TaAu4 (I4/m) | BLYP | density of states within about 0.4 eV of the Fermi level: 0.738 states/eV per atom